Calculated properties

| Compound | Symmetry | Method | Average volume per atom [Å^3/atom] |
|---|---|---|---|
| CrReB | P4/mbm, no. 127 | r²SCAN | 10 |